{"formula": "(001)-oriented Ni2Al5 surface", "sg": "C2/c, no. 15", "case": "13.2 Å thick film", "xc": "HSE03", "calculated VBM–CBM gap [eV]": 0.0}
{"formula": "(010)-oriented Sr2SiO4 surface", "sg": "Fddd, no. 70", "case": "10.2 Å thick film", "xc": "HISS", "calculated VBM–CBM gap [eV]": 4.7}
{"formula": "(100)-oriented Sr2Pd surface", "sg": "I4/mcm, no. 140", "case": "3.7 Å thick film", "xc": "HISS", "calculated VBM–CBM gap [eV]": 0.0}
{"formula": "(110)-oriented ZnAl surface", "sg": "P4/mmm, no. 123", "case": "11.9 Å thick film", "xc": "HSE", "calculated VBM–CBM gap [eV]": 0.0}
{"formula": "(11-20)-oriented V4InC2As surface", "sg": "P-6m2, no. 187", "case": "7.6 Å thick film", "xc": "HSE", "calculated VBM–CBM gap [eV]": 0.0}
{"formula": "Ca2WO3F4", "sg": "Cc, no. 9", "xc": "CAM-B3LYP", "calculated VBM–CBM gap [eV]": 8.1}
{"formula": "Cu2Al", "sg": "I41/amd", "case": "(001) surface, 11.1 Å film", "xc": "HSE", "calculated VBM–CBM gap [eV]": 0.0}
{"formula": "InGa4Sb5", "sg": "Imm2", "case": "(100) surface, 6.6 Å film", "xc": "HSE", "calculated VBM–CBM gap [eV]": 0.6}